{"compound": "LuMg2 Laves phase", "method": "r2SCAN", "plasma frequency along the a axis [eV]": 4.0, "plasma frequency ω_p along c [eV]": 3.9}
{"compound": "Hf5Te4", "space_group": "I4/m, no. 87", "method": "PBEsol", "plasma frequency along the a axis [eV]": 2.5, "plasma frequency ω_p along c [eV]": 3.1}
{"compound": "AlB2-type VB2", "method": "r2SCAN", "plasma frequency along the a axis [eV]": 5.8, "plasma frequency ω_p along c [eV]": 6.8}
{"compound": "ScTeS", "space_group": "Cmcm, no. 63", "method": "r2SCAN", "plasma frequency ω_p [eV]": 3.6, "rms Fermi velocity √⟨v_F²⟩ [×10⁶ m/s]": 0.71, "total DOS at the Fermi level (both spins) [per eV per atom]": 0.25, "total e–ph coupling constant": 0.32, "electron-phonon coupling parameter for transport": 0.41, "λ_tr-weighted median phonon energy [meV]": 15}
{"compound": "Sc3Rh5B2", "space_group": "P4/mbm, no. 127", "method": "r2SCAN", "plasma frequency ω_p [eV]": 3.7, "rms Fermi velocity √⟨v_F²⟩ [×10⁶ m/s]": 0.45, "ω_log [meV]": 23, "coupling-weighted RMS phonon energy [meV]": 32, "electron-phonon coupling constant λ times mean square phonon energy [meV²]": 240, "phonon energy at which the cumulative electron-phonon coupling λ(ω) reaches half its total [meV]": 21}
{"compound": "InSnSb", "space_group": "P3m1, no. 156", "method": "PBEsol+SOC", "plasma frequency ω_p [eV]": 6.3, "rms Fermi velocity √⟨v_F²⟩ [×10⁶ m/s]": 1.08, "ω_log [meV]": 6.9, "coupling-weighted RMS phonon energy [meV]": 9.4, "electron-phonon coupling constant λ times mean square phonon energy [meV²]": 61, "phonon energy at which the cumulative electron-phonon coupling λ(ω) reaches half its total [meV]": 7.1}
{"compound": "Sc4SbTe3", "space_group": "I4/mmm, no. 139", "method": "PBEsol+SOC", "plasma frequency ω_p [eV]": 4.2, "rms Fermi velocity √⟨v_F²⟩ [×10⁶ m/s]": 0.52, "total DOS at the Fermi level (both spins) [per eV per atom]": 0.61, "total e–ph coupling constant": 0.50, "electron-phonon coupling parameter for transport": 0.65, "λ_tr-weighted median phonon energy [meV]": 13}
{"compound": "cubic Laves phase CuBe2", "method": "r2SCAN", "plasma frequency ω_p [eV]": 5.9, "rms Fermi velocity √⟨v_F²⟩ [×10⁶ m/s]": 0.92, "ω_log [meV]": 39, "coupling-weighted RMS phonon energy [meV]": 51, "electron-phonon coupling constant λ times mean square phonon energy [meV²]": 450, "phonon energy at which the cumulative electron-phonon coupling λ(ω) reaches half its total [meV]": 43}
{"compound": "hexagonal Ni3Sn", "method": "r2SCAN", "plasma frequency ω_p [eV]": 4.1, "rms Fermi velocity √⟨v_F²⟩ [×10⁶ m/s]": 0.39, "total DOS at the Fermi level (both spins) [per eV per atom]": 0.53, "total e–ph coupling constant": 0.16, "electron-phonon coupling parameter for transport": 0.17, "λ_tr-weighted median phonon energy [meV]": 18}
{"compound": "ZrPtGa", "space_group": "P-62c, no. 190", "method": "r2SCAN", "plasma frequency ω_p [eV]": 1.9, "rms Fermi velocity √⟨v_F²⟩ [×10⁶ m/s]": 0.25, "total DOS at the Fermi level (both spins) [per eV per atom]": 0.38, "total e–ph coupling constant": 0.51, "electron-phonon coupling parameter for transport": 0.56, "λ_tr-weighted median phonon energy [meV]": 12}
{"compound": "Ti8C5", "space_group": "R-3m", "method": "r2SCAN", "plasma frequency along the a axis [eV]": 1.9, "plasma frequency ω_p along c [eV]": 1.9}
{"compound": "shandite-type Ni3Sn2S2", "method": "PBEsol+SOC", "plasma frequency along the a axis [eV]": 3.4, "plasma frequency ω_p along c [eV]": 2.2}
{"compound": "LaPd", "space_group": "Cmcm, no. 63", "method": "r2SCAN", "plasma frequency along the a axis [eV]": 4.8, "ω_p (E ∥ b) [eV]": 4.2, "plasma frequency ω_p along c [eV]": 5.5}
{"compound": "NaPt3B", "space_group": "P6/mmm, no. 191", "method": "r2SCAN", "plasma frequency ω_p [eV]": 5.4, "rms Fermi velocity √⟨v_F²⟩ [×10⁶ m/s]": 0.78, "ω_log [meV]": 13, "coupling-weighted RMS phonon energy [meV]": 26, "electron-phonon coupling constant λ times mean square phonon energy [meV²]": 140, "phonon energy at which the cumulative electron-phonon coupling λ(ω) reaches half its total [meV]": 11}
{"compound": "FeNi3", "space_group": "C2/m, no. 12", "method": "PBEsol", "ħω_p (majority spin) [eV]": 5.0, "majority-spin electronic density of states N_↑(E_F) [per eV per atom]": 0.17, "majority-spin electron–phonon coupling constant λ": 0.063, "majority-spin transport electron-phonon coupling constant": 0.06, "plasma frequency of the minority-spin carriers [eV]": 3.2, "density of states at the Fermi energy in the minority spin channel [per eV per atom]": 1.10}
{"compound": "Sc3IrZn3Ge2", "space_group": "P-62m, no. 189", "method": "PBEsol+SOC", "plasma frequency ω_p [eV]": 3.0, "rms Fermi velocity √⟨v_F²⟩ [×10⁶ m/s]": 0.34, "total DOS at the Fermi level (both spins) [per eV per atom]": 0.52, "total e–ph coupling constant": 0.40, "electron-phonon coupling parameter for transport": 0.40, "λ_tr-weighted median phonon energy [meV]": 16}
{"compound": "Ta3AlC2 MAX phase", "method": "r2SCAN", "plasma frequency along the a axis [eV]": 1.8, "plasma frequency ω_p along c [eV]": 1.5}
{"compound": "Zr4Al11Ge", "space_group": "Pmmm", "method": "r2SCAN", "plasma frequency ω_p [eV]": 4.3, "rms Fermi velocity √⟨v_F²⟩ [×10⁶ m/s]": 0.64, "total DOS at the Fermi level (both spins) [per eV per atom]": 0.30, "total e–ph coupling constant": 0.29, "electron-phonon coupling parameter for transport": 0.32, "λ_tr-weighted median phonon energy [meV]": 22}
{"compound": "TbZnSn", "space_group": "P6_3/mmc, no. 194", "method": "r2SCAN", "plasma frequency ω_p [eV]": 2.3, "rms Fermi velocity √⟨v_F²⟩ [×10⁶ m/s]": 0.56, "ω_log [meV]": 13, "coupling-weighted RMS phonon energy [meV]": 15, "electron-phonon coupling constant λ times mean square phonon energy [meV²]": 29, "phonon energy at which the cumulative electron-phonon coupling λ(ω) reaches half its total [meV]": 14}
{"compound": "In3Se4", "space_group": "R-3m, no. 166", "method": "r2SCAN", "plasma frequency along the a axis [eV]": 4.0, "plasma frequency ω_p along c [eV]": 1.0}
{"compound": "PrZn3", "space_group": "Pnma, no. 62", "method": "r2SCAN", "plasma frequency ω_p [eV]": 3.2, "rms Fermi velocity √⟨v_F²⟩ [×10⁶ m/s]": 0.35, "ω_log [meV]": 9.6, "coupling-weighted RMS phonon energy [meV]": 12, "electron-phonon coupling constant λ times mean square phonon energy [meV²]": 110, "phonon energy at which the cumulative electron-phonon coupling λ(ω) reaches half its total [meV]": 9.6}
{"compound": "Sc3TlB", "space_group": "Pm-3m, no. 221", "method": "PBEsol+SOC", "plasma frequency ω_p [eV]": 2.5, "rms Fermi velocity √⟨v_F²⟩ [×10⁶ m/s]": 0.20, "total DOS at the Fermi level (both spins) [per eV per atom]": 1.18, "total e–ph coupling constant": 0.76, "electron-phonon coupling parameter for transport": 0.78, "λ_tr-weighted median phonon energy [meV]": 18}
{"compound": "YRu2P2", "space_group": "I4/mmm, no. 139", "method": "r2SCAN", "plasma frequency along the a axis [eV]": 3.7, "plasma frequency ω_p along c [eV]": 5.4}
{"compound": "delta′-Ti2N", "space_group": "I41/amd", "method": "r2SCAN", "plasma frequency along the a axis [eV]": 3.3, "plasma frequency ω_p along c [eV]": 2.7}